DFT results

compound & case & theory & result \\
\hline
Pd_Ti in γ-TiAl(110) (Al termination, site depth 1.3 Å) & hkl relative to the axes of the 4-atom unit cell & rev-vdW-DF2 & height of Pd above the clean surface's top atoms -1.15 Å; displacement of Pd from the lattice site 0.17 Å; distance from Pd to the nearest Al 2.64 Å; distance from Pd to the nearest Ti 2.84 Å; Bader charge of Pd -1.83 e; largest displacement of a host atom 0.12 Å \\
one Pd atom filling a single W vacancy 1.2 Å beneath the Si-terminated (112) facet of tetragonal-phase WSi$_2$ & - & rev-vdW-DF2 & height of Pd above the clean surface's top atoms -1.36 Å; displacement of Pd from the lattice site 0.16 Å; distance from Pd to the nearest Si 2.52 Å; Bader charge of Pd -0.71 e; largest displacement of a host atom 0.26 Å \\